Simulation summary

At the HSE level, the P_N–F_N pair in wurtzite GaN (charge +1, spin 1/2, about C1 symmetry, nucleus: Ga with 4 N at 1.93 to 1.95 Å, 5.17 Å from the atom with the most spin) (remark: this charge is never the stable one; the isotropic part lacks core polarization) shows a principal value of A(⁶⁹Ga) closest to zero of 42.4 MHz, an intermediate-magnitude principal value of the ⁶⁹Ga hyperfine tensor of 42.8 MHz and a largest-magnitude principal value of the ⁶⁹Ga hyperfine tensor of 51.5 MHz.